Compound & Symmetry & Theory & r2SCAN superconducting critical temperature from the anisotropic Eliashberg equations [K] & experimental value \\
\hline
Sc4GeTe3 & #13 & anisotropic Eliashberg theory in r2SCAN & 0.0 & - \\
hafnium zirconium nitride (HfZr5N6) & #12 & anisotropic Eliashberg theory in r2SCAN & 13.1 & - \\
La-Co-Ga compound La5CoGa2 & #55 & anisotropic Eliashberg theory in r2SCAN & 4.3 & - \\
Dy-Au-In compound DyAuIn2 & #63 & anisotropic Eliashberg theory in r2SCAN & 0.3 & - \\
Sm-Ga-Sn compound Sm3Ga2Sn3 & #63 & anisotropic Eliashberg theory in r2SCAN & 0.0 & - \\
Zr5O2N & #15 & anisotropic Eliashberg theory in r2SCAN & 1.4 & - \\
Sc2SbO & #59 & anisotropic Eliashberg theory in r2SCAN & 0.3 & - \\
Sc3PbS & Cmcm & anisotropic Eliashberg theory in r2SCAN & 2.0 & - \\
scandium copper germanide (Sc3Cu4Ge4) & #71 & anisotropic Eliashberg theory in r2SCAN & 0.0 & - \\
Ni-Zn-Ga compound NiZnGa & #131 & anisotropic Eliashberg theory in r2SCAN & 0.0 & - \\
Hf5BN4 & #87 & anisotropic Eliashberg theory in r2SCAN & 2.3 & - \\
rocksalt TaC & #225 & anisotropic Eliashberg theory in r2SCAN & 11.7 & superconducting temperature 10 K (approximate value) \\
Ti2SiN & #194 & anisotropic Eliashberg theory in r2SCAN & 0.0 & - \\
Ag-Au compound AgAu7 & #225 & anisotropic Eliashberg theory in r2SCAN & 0.0 & - \\
gold arsenide (AuAs2) & #205 & anisotropic Eliashberg theory in r2SCAN & 0.2 & - \\
Pr4Ge2I3 & #164 & anisotropic Eliashberg theory in r2SCAN & 0.0 & - \\